Calculations on an O atom (bonded to 2 In and 1 Ga; 3.67 Å from the defect) at an O vacancy (charge +2; the missing O was bonded to 1 In and 2 Ga; nearest metals In at 2.3 Å, Ga at 2.3 Å, Ga at 2.4 Å, In at 2.9 Å and In at 3.4 Å) in amorphous multicomponent oxide with In, Ga and Zn cations in a mole ratio of 3:2:1 with LAK on r2SCAN geometries (remark: such values missed their lab check; a learned potential made the glass; includes a lasting rearrangement of the glass; the sign means little, as η is near 1) yield a ¹⁷O quadrupolar coupling constant C_Q of 2.77 MHz.
Calculations on an O atom (bonded to 3 In and 1 Ga; 3.90 Å from the defect) at an O vacancy holding two H (charge +2; as one H on metal and a hydroxyl; the missing O was bonded to 2 In and 1 Ga; nearest metals Ga at 1.8 Å, In at 2.1 Å, In at 2.5 Å, Ga at 2.9 Å and Zn at 3.1 Å) in amorphous In-Ga-Zn oxide (In:Ga:Zn = 2:3:1) with HSE06 on r2SCAN geometries (remark: such values missed their lab check; a learned potential made the glass) yield a ¹⁷O quadrupolar coupling constant C_Q of -1.08 MHz.
With DFT (r2SCAN), we obtain for an O atom (bonded to 2 Ga and 2 Zn; 3.36 Å from the defect) at an O vacancy (charge 0; the missing O was bonded to 2 Ga and 1 Zn; nearest metals Zn at 1.5 Å, Ga at 1.9 Å, Ga at 2.4 Å, Zn at 3.2 Å and Zn at 3.4 Å) in amorphous Ga-Zn mixed oxide with a molar Ga-to-Zn ratio of 1:2 (remark: such values missed their lab check; a learned potential made the glass; the sign means little, as η is near 1) a ¹⁷O quadrupolar coupling constant C_Q of 2.21 MHz and a quadrupolar asymmetry of 0.96.
With DFT (r2SCAN), we obtain for an O atom (bonded to 2 Ga and 1 Zn; 2.94 Å from the defect) at an O vacancy holding one H (charge -1; as H on metal; the missing O was bonded to 1 Ga and 3 Zn; nearest metals Zn at 1.7 Å, Zn at 1.9 Å, Ga at 2.2 Å, Zn at 2.6 Å and Ga at 3.2 Å) in amorphous Ga-Zn oxide (Ga:Zn = 1:1) (remark: such values missed their lab check; a learned potential made the glass; metals trap two of the electrons) a ¹⁷O quadrupolar coupling constant C_Q of 5.43 MHz and a quadrupolar asymmetry of 0.77.
With DFT (r2SCAN), we obtain for an O atom (bonded to 1 In, 2 Ga and 1 Zn at 1.94 to 2.10 Å) (the lower in coupling of 2 such) in amorphous multicomponent oxide with In, Ga and Zn cations in a mole ratio of 1:2:1 (quenched sample no. 8, free of defects) (remark: such values missed their lab check; a learned potential made the glass) a ¹⁷O quadrupolar coupling constant C_Q of -2.48 MHz and a quadrupolar asymmetry of 0.19.
Calculations on an O atom (bonded to 2 Ga and 1 Zn; 2.76 Å from the defect) at an O vacancy with one H 2.4 Å away (charge -1; as H on metal; the missing O was bonded to 3 Ga; the metals nearest to the vacant site are Ga at 1.5 Å, Ga at 1.7 Å, Ga at 2.1 Å, Ga at 3.1 Å and Zn at 3.4 Å) in amorphous Ga-Zn mixed oxide with a molar Ga-to-Zn ratio of 5:1 with LAK on r2SCAN geometries (remark: such values missed their lab check; a learned potential made the glass; metals trap two of the electrons) yield a ¹⁷O quadrupolar coupling constant C_Q of 4.33 MHz.
Calculations on an O atom (bonded to 2 Ga; to 1 In and 2 Ga without the defect; 3.69 Å from the defect) at an O vacancy holding one H (charge +1; as H on metal; the missing O was bonded to 2 In and 1 Ga; nearest metals Ga at 1.9 Å, In at 2.7 Å, Ga at 3.0 Å, Ga at 3.2 Å and In at 3.2 Å) in amorphous In-Ga oxide (In:Ga = 1:2) with LAK on r2SCAN geometries (remark: such values missed their lab check; a learned potential made the glass) yield a ¹⁷O quadrupolar coupling constant C_Q of 3.92 MHz.
Calculations on an O atom (bonded to 3 In and 1 Ga at 2.10 to 2.21 Å) (the higher in coupling of 2 such) in amorphous In-Ga mixed oxide with a molar In-to-Ga ratio of 3:1 (quenched sample no. 8, free of defects) with DFT (r2SCAN) (remark: such values missed their lab check; a learned potential made the glass) yield a ¹⁷O quadrupolar coupling constant C_Q of 1.94 MHz and a quadrupolar asymmetry of 0.29.
With LAK on r2SCAN geometries, we obtain for an O atom (bonded to 1 Ga and 3 Zn; 2.84 Å from the defect) at an O vacancy (charge 0; the missing O was bonded to 2 Ga and 2 Zn; nearest metals Zn at 1.5 Å, Ga at 1.5 Å, Zn at 2.3 Å, Ga at 2.3 Å and Ga at 3.5 Å) in amorphous multicomponent oxide with In, Ga and Zn cations in a mole ratio of 1:3:2 (remark: such values missed their lab check; a learned potential made the glass) a ¹⁷O quadrupolar coupling constant C_Q of 2.57 MHz.
Calculations on an O atom (bonded to 1 In and 3 Zn; 2.94 Å from the defect) at an O vacancy with one H 3.7 Å away (charge -1; as H on metal; the missing O was bonded to 2 In and 2 Zn; the metals nearest to the vacant site are Zn at 1.8 Å, In at 2.0 Å, Zn at 2.3 Å, In at 2.7 Å and In at 3.4 Å) in amorphous multicomponent oxide with In, Ga and Zn cations in a mole ratio of 5:1:6 with HSE06 on r2SCAN geometries (remark: such values missed their lab check; a learned potential made the glass; it may ionize in a larger cell; metals trap two of the electrons, and in HSE06 such forms are almost never as stable as charge +1) yield a ¹⁷O quadrupolar coupling constant C_Q of -2.09 MHz.
With HSE06 on r2SCAN geometries, we obtain for an O atom (bonded to 1 In and 3 Zn; 3.21 Å from the defect) at an O vacancy holding one H (charge +1; as H on metal; the missing O was bonded to 4 Zn; nearest metals Zn at 1.9 Å, Zn at 2.0 Å, Zn at 2.2 Å, Zn at 2.3 Å and Zn at 2.7 Å) in amorphous In-Zn mixed oxide with a molar In-to-Zn ratio of 1:5 (remark: such values missed their lab check; a learned potential made the glass; the sign means little, as η is near 1) a ¹⁷O quadrupolar coupling constant C_Q of 2.60 MHz.
Calculations on an O atom (bonded to 3 In and 1 Zn at 1.99 to 2.22 Å) in amorphous In-Zn mixed oxide with a molar In-to-Zn ratio of 2:1 (quenched sample no. 3, free of defects) with HSE06 on r2SCAN geometries (remark: such values missed their lab check; a learned potential made the glass) yield a ¹⁷O quadrupolar coupling constant C_Q of 2.20 MHz.
With LAK on r2SCAN geometries, we obtain for an O atom (of a hydroxyl; neighbours Ga at 1.91 Å (which has 4 O), Ga at 1.93 Å (5 O); H at 0.983 Å; 0.98 Å from the defect) at interstitial H (charge +1; as a hydroxyl; nearest metals Ga at 2.4 Å, Ga at 2.4 Å, Ga at 2.8 Å, Zn at 2.9 Å and Ga at 3.0 Å) in amorphous multicomponent oxide with In, Ga and Zn cations in a mole ratio of 1:4:1 (remark: such values missed their lab check; a learned potential made the glass) a ¹⁷O quadrupolar coupling constant C_Q of 6.13 MHz and a quadrupolar asymmetry of 0.67.
Calculations on an O atom (bonded to 4 In; 2.98 Å from the defect) at an O vacancy holding one H (charge +1; as H on metal; the missing O was bonded to 3 In; nearest metals In at 2.1 Å, In at 2.3 Å, In at 2.4 Å, Zn at 3.1 Å and In at 3.8 Å) in amorphous In-Zn mixed oxide with a molar In-to-Zn ratio of 5:1 with HSE06 on r2SCAN geometries (remark: such values missed their lab check; a learned potential made the glass) yield a ¹⁷O quadrupolar coupling constant C_Q of -2.65 MHz.
With LAK on r2SCAN geometries, we obtain for an O atom (bonded to 2 In and 1 Ga; 3.04 Å from the defect) at an O vacancy (charge 0; the missing O was bonded to 3 Ga; nearest metals Ga at 1.4 Å, Ga at 1.8 Å, Ga at 2.2 Å, Ga at 3.4 Å and Ga at 3.4 Å) in amorphous In-Ga mixed oxide with a molar In-to-Ga ratio of 1:5 (remark: such values missed their lab check; a learned potential made the glass) a ¹⁷O quadrupolar coupling constant C_Q of 4.15 MHz.
With DFT (r2SCAN), we obtain for an O atom (bonded to 2 In, 1 Ga and 1 Zn; 3.84 Å from the defect) at interstitial H (charge +1; as a hydroxyl; nearest metals Zn at 2.4 Å, Ga at 2.4 Å, In at 2.4 Å, Zn at 2.6 Å and In at 2.7 Å) in amorphous multicomponent oxide with In, Ga and Zn cations in a mole ratio of 2:1:3 (remark: such values missed their lab check; a learned potential made the glass; includes a lasting rearrangement of the glass) a ¹⁷O quadrupolar coupling constant C_Q of 2.53 MHz and a quadrupolar asymmetry of 0.61.
Calculations on an O atom (bonded to 2 In and 2 Ga; 3.28 Å from the defect) at interstitial H (charge -1; as a hydroxyl; nearest metals Ga at 2.3 Å, Ga at 2.6 Å, In at 2.6 Å, In at 2.9 Å and Ga at 3.1 Å) in amorphous In-Ga mixed oxide with a molar In-to-Ga ratio of 1:1 with HSE06 on r2SCAN geometries (remark: such values missed their lab check; a learned potential made the glass; metals trap two of the electrons, and in HSE06 such forms are almost never as stable as charge +1; includes a lasting rearrangement of the glass) yield a ¹⁷O quadrupolar coupling constant C_Q of -3.31 MHz.
Calculations on an O atom (bonded to 2 In and 2 Zn; 2.87 Å from the defect) at an O vacancy (charge +2; the missing O was bonded to 4 In; nearest metals In at 2.3 Å, In at 2.4 Å, In at 2.4 Å, Zn at 2.8 Å and In at 3.3 Å) in amorphous multicomponent oxide with In, Ga and Zn cations in a mole ratio of 1:1:2 with HSE06 on r2SCAN geometries (remark: such values missed their lab check; a learned potential made the glass; includes a lasting rearrangement of the glass) yield a ¹⁷O quadrupolar coupling constant C_Q of -2.34 MHz.
Calculations on an O atom (bonded to 2 In and 2 Zn; 2.57 Å from the defect) at an O vacancy holding one H (charge -1; as H on metal; the missing O was bonded to 1 In and 3 Zn; nearest metals In at 1.7 Å, Zn at 1.9 Å, Zn at 2.0 Å, Zn at 2.2 Å and Zn at 3.1 Å) in amorphous In-Zn mixed oxide with a molar In-to-Zn ratio of 1:3 with HSE06 on r2SCAN geometries (remark: such values missed their lab check; a learned potential made the glass; it may ionize in a larger cell; metals trap two of the electrons, and in HSE06 such forms are almost never as stable as charge +1) yield a ¹⁷O quadrupolar coupling constant C_Q of 3.03 MHz.
Calculations on an O atom (bonded to 1 In and 3 Zn; 3.70 Å from the defect) at interstitial H (charge +1; as a hydroxyl; nearest metals Zn at 2.2 Å, In at 2.5 Å, In at 2.7 Å, Zn at 2.8 Å and Zn at 2.9 Å) in amorphous In-Zn mixed oxide with a molar In-to-Zn ratio of 1:2 with LAK on r2SCAN geometries (remark: such values missed their lab check; a learned potential made the glass) yield a ¹⁷O quadrupolar coupling constant C_Q of 3.45 MHz.
With DFT (r2SCAN), we obtain for an O atom (bonded to 4 In at 2.10 to 2.21 Å) in amorphous multicomponent oxide with In, Ga and Zn cations in a mole ratio of 10:1:1 (quenched sample no. 5, free of defects) (remark: such values missed their lab check; a learned potential made the glass; the sign means little, as η is near 1) a ¹⁷O quadrupolar coupling constant C_Q of -2.22 MHz and a quadrupolar asymmetry of 0.95.
With DFT (r2SCAN), we obtain for an O atom (bonded to 2 In and 1 Ga; 2.55 Å from the defect) at an O vacancy holding two H (charge 0; as two H on metals; the missing O was bonded to 3 In and 1 Zn; nearest metals In at 2.1 Å, In at 2.1 Å, Zn at 2.3 Å, In at 2.5 Å and Zn at 2.9 Å) in amorphous In-Ga-Zn oxide (In:Ga:Zn = 3:1:1) (remark: such values missed their lab check; a learned potential made the glass) a ¹⁷O quadrupolar coupling constant C_Q of 4.98 MHz and a quadrupolar asymmetry of 0.52.
Calculations on an O atom (bonded to 2 In and 1 Ga; 3.09 Å from the defect) at interstitial H (charge -1; as H on metal; nearest metals In at 1.8 Å, In at 2.0 Å, In at 3.0 Å, In at 3.4 Å and Ga at 3.5 Å) in amorphous In-Ga mixed oxide with a molar In-to-Ga ratio of 2:1 with HSE06 on r2SCAN geometries (remark: such values missed their lab check; a learned potential made the glass; usually not the lowest form at this charge; includes a lasting rearrangement of the glass) yield a ¹⁷O quadrupolar coupling constant C_Q of 5.51 MHz.
Calculations on an O atom (bonded to 2 Ga and 1 Zn at 1.80 to 2.00 Å) in melt-quenched amorphous InGaZnO₄ (quench rate 3 K/ps) (quenched sample no. 6, free of defects) with DFT (r2SCAN) (remark: such values missed their lab check; a learned potential made the glass) yield a ¹⁷O quadrupolar coupling constant C_Q of 5.39 MHz and a quadrupolar asymmetry of 0.68.